m-HfO2, Ta interstitial migration, path: the lowest for long-range travel along one line, charge +2 by r²SCAN (remark: a rival form or path lies close; not checked against measurements) => migration volume (positive if pressure raises the barrier) 0.8 Å³
one Ag atom on free-standing graphene with a single C vacancy, at 6% biaxial tension by RPBE on r2SCAN+rVV10 geometries (remark: the same calculation in r2SCAN+rVV10 missed its lab check) => binding energy (at its deepest site, against the free atom, positive if bound) 2.19 eV, energy relative to the free atom (at the transition state for passing through) -0.71 eV, energy relative to an adatom on the pristine sheet (at its deepest site) -2.43 eV, energy relative to an adatom on the pristine sheet (at the transition state for passing through) -0.95 eV